1. ScSbTe$_3$, freestanding sheet, two layers, parallel, Te over Sb: HSE (remark: doubtful: the step to a band edge, which was taken from another method's bands, may not hold here) calculated bandgap 0.3 eV
2. Al$_3$PSbAs [Pmm2, No. 25], 1 + 1 superlattice: r²SCAN formation enthalpy -0.5 eV atom⁻¹
3. Mg2ZnCdTe4 [P-4m2], 2 + 2 superlattice: HSE06@PBE calculated bandgap 2.3 eV
4. Li$_2$NbBiO$_6$ [R32, No. 155], 2 + 2 superlattice: HSE06@PBE calculated bandgap 2.5 eV
5. In$_4$P$_2$SbAs [P$\bar{4}$m2, No. 115], 2 + 2 superlattice: GGA-PBE atomic volume 30 A^3/atom
6. YTaGe$_2$ [Pmc2$_1$, No. 26]: GGA-PBEsol DOS within ~0.4 eV of E$_F$ 0.358 states/eV per atom
7. NiClBr, freestanding sheet: HSE calculated bandgap 3.5 eV
8. ordered Ta$_{1.5}$Nb$_{1.5}$Sb [R$\bar{3}$, No. 148], 2 + 2 superlattice: PET-OMat-S (machine-learned potential) formation enthalpy -0.2 eV atom⁻¹
9. Sc$_2$In [P6$_3$/mmc, No. 194]: SevenNet-0 (machine-learned potential) formation enthalpy -0.4 eV atom⁻¹
10. HfGeZr2O8 [P1], 2 + 2 superlattice: SevenNet-l3i5 (machine-learned potential) formation enthalpy -2.9 eV atom⁻¹
11. Fe4PdPtNi2 [P4/mmm], 1 + 1 superlattice: PET-OMat-S (machine-learned potential) bulk modulus 162 GPa
12. TiTaWVC$_2$ [Pm, No. 6], 1 + 1 superlattice: r²SCAN calculated density 10.81 g cm⁻³, average distance from each atom to its closest neighbor 2.098 Å, lattice constant a 4.765 Å, b-axis lattice constant 3.023 Å, cell length c 5.197 Å, angle between the a and c axes of the conventional cell 90.53 degrees